Computed values

When silver impurity at the CSL Σ9 (221)[1-10] symmetric tilt boundary in fcc copper (one impurity atom per 0.77 nm²) is calculated with RPBE (remark: only its sign in r2SCAN was checked against measurements), the Rice-Wang change in work of separation per solute atom, solute left in its as-cleaved position (negative if embrittling) is -0.29 eV.

We ran RPBE on Ru at the Σ19 (116)[1-10] symmetric tilt grain boundary in bcc Mo (one solute atom per 0.61 nm²) (remark: only its sign in r2SCAN was checked against measurements) and found that its Rice-Wang change in work of separation per solute atom, solute left in its as-cleaved position (negative if embrittling) is 0.04 eV.